First-principles data

VMoAs2 (Pmc21) by DFT (r2SCAN) → second-order elastic constant C44 137 GPa, second-order elastic constant C55 144 GPa, second-order elastic constant C66 77.0 GPa
MnFeNiAl (F-43m) by DFT (r2SCAN) → number of electrons in occupied 3p states per Al atom 2.7, aluminum 3p band centre (filled states only, Fermi level at zero) -3.60 eV
Mn4AuGeN2 (P-6m2) by DFT (r2SCAN) → number of electrons in occupied 4p states per Ge atom 2.9, germanium 4p band centre (filled states only, Fermi level at zero) -4.09 eV, number of electrons in occupied 2p states per N atom 4.4, nitrogen 2p band centre (filled states only, Fermi level at zero) -5.34 eV
CdC2H3PO3·H2O (Pmn21) by r²SCAN+rVV10 → K/G 1.65, longitudinal acoustic velocity 3.49 km/s, S-wave velocity VS 2.02 km/s, average sound velocity 2.24 km/s, Debye temperature 310 K, minimum phonon thermal conductivity 0.90 W/m·K
Sr4Zr3TiO12 (P-1) by DFT (r2SCAN) → r2SCAN band gap without spin-orbit coupling 3.12 eV
Gd2USe5 (Pnma) by DFT (r2SCAN) → distance to the convex hull 8 meV atom⁻¹, atomisation energy per atom 5.18 eV/atom, density 7.84 g/cm^3, formation energy per atom including spin-orbit coupling -1.913 eV/atom
EuB2Se4 (I422) by DFT (r2SCAN) → distance to the convex hull 36 meV atom⁻¹, atomisation energy per atom 4.32 eV/atom, density 5.25 g/cm^3
La5ZnGa2 (I4/mcm) by DFT (r2SCAN) (remark: metallic, and in good metals electrons carry most of the heat) → K/G 2.61, longitudinal acoustic velocity 3.08 km/s, S-wave velocity VS 1.55 km/s, average sound velocity 1.74 km/s, Debye temperature 167 K, minimum phonon thermal conductivity 0.36 W/m·K
CrAgAl2 (P4/mmm) by DFT (r2SCAN) (remark: metallic, and in good metals electrons carry most of the heat) → K/G 1.76, longitudinal acoustic velocity 5.84 km/s, S-wave velocity VS 3.32 km/s, average sound velocity 3.69 km/s, Debye temperature 445 K, minimum phonon thermal conductivity 1.1 W/m·K
Cs2SrCd2O4 (C2/m) by r²SCAN shifted to the HSE06 gap → RI at 589 nm (vibration direction 22° from a) 1.90, refractive index n along [010] at λ = 589 nm 1.92, n(589 nm) at 64° from c 2.09
TaMnGaC (P63mc) by DFT (r2SCAN) → Fermi-level DOS including spin-orbit effects 0.21 per eV per atom
HfGe (Pnma) by DFT (r2SCAN) → shear modulus μ 72.5 GPa, Young's modulus 185 GPa, Poisson's ratio ν 0.28, density 11.5 g/cm^3, bulk modulus −V(∂P/∂V) 137 GPa, elastic anisotropy index Aᵁ 0.90
AuSb2 (Pnnm), 121Sb Mössbauer resonance by r²SCAN+rVV10 → δIS (Sb, rel. to InSb) -2.21 mm/s, Sb quadrupole coupling constant -2.07 mm/s, principal EFG component Vzz at the Sb site 4.71 ×10²¹ V/m², electric field gradient asymmetry η at the antimony nucleus 0.91
Fe3Pt2 (I4/mmm) by DFT (r2SCAN) → unscreened intraband plasma energy 6.04 eV, minimum unscreened plasma energy over polarizations 5.45 eV, total solar absorptance of an opaque surface 37 %, T_vis of a 10 nm film 16 %, spectral width of the indefinite-permittivity range 0.00 eV, mean imaginary dielectric constant ε₂ due to interband transitions at wavelengths of 800 to 2500 nm 26
paraelectric LiTaO3 by DFT (r2SCAN) → electron effective mass 0.68 mₑ
UNi2Si2 (I4/mmm) by DFT (r2SCAN) → calculated band gap with SOC 0.00 eV; vs lab value: band gap 0 eV (ThCr2Si2 type, a metal, no gap)